delta-AlLiO2, neutral vacant oxygen site, 40-atom simulation cell, with respect to the elemental phases by MACE-MPA-0 (machine-learned potential) => formation energy 7.86 eV
ordered In0.25Al0.75P0.5As0.5 in P3m1, no. 156, neutral vacant arsenic site (next to 4 Al), 32-atom simulation cell, with respect to the elemental phases by HSE06 hybrid DFT (remark: doubtful: it includes the strain energy of another functional's geometry) => formation energy 4.43 eV
PtSn2S4Se2, neutral vacant selenium site (next to 1 Pt and 2 Sn) in a sheet, 27-atom simulation cell, with respect to the elemental phases by r²SCAN+SOC (remark: doubtful: it includes the strain energy of another functional's geometry) => formation energy 1.69 eV
ZrI4 in C2/c, no. 15, neutral vacant zirconium site, Zr-rich limit, 40-atom supercell by r²SCAN+D3(BJ) => formation energy 6.35 eV
Y3TaPd12 in P4/mmm, neutral Pd vacancy (site 3 of 5), 32-atom cell, from the pure elements by r2SCAN meta-GGA => formation energy 1.85 eV
TiZrN in C2/m, no. 12, neutral nitrogen self-interstitial, 36-atom simulation cell, with respect to the elemental phases by DFT-LDA (remark: doubtful: it includes the strain energy of another functional's geometry) => formation energy -4.55 eV
Pd2Pt2La3Ge4 in Immm, no. 71, neutral platinum antisite on the germanium site (3-fold site), 33-atom simulation cell, with respect to the elemental phases by r2SCAN meta-GGA => formation energy 0.08 eV
langasite-type Ba3Fe3Si2TaO14, neutral vacant barium site, 46-atom simulation cell, with respect to the elemental phases by r2SCAN meta-GGA (remark: not the ground state; doubtful) => formation energy 9.42 eV
In3Pd2Sc3 in P-62m, no. 189, neutral vacant palladium site, 24-atom simulation cell, with respect to the elemental phases by HSE06 hybrid DFT (remark: doubtful: it includes the strain energy of another functional's geometry) => formation energy 2.40 eV
Zr4TaN4 in I4/m, neutral Ta vacancy, 36-atom cell, from the pure elements by r2SCAN meta-GGA => formation energy 2.42 eV
SnCaO3 in P2_1/c, no. 14, neutral vacant calcium site, 40-atom simulation cell, with respect to the elemental phases by MACE-MPA-0 (machine-learned potential) => formation energy 7.44 eV
NbHf2TiC4 in R3m, no. 160, neutral titanium antisite on the niobium site, 32-atom simulation cell, with respect to the elemental phases by HSE06 hybrid DFT (remark: doubtful: it includes the strain energy of another functional's geometry) => formation energy -0.47 eV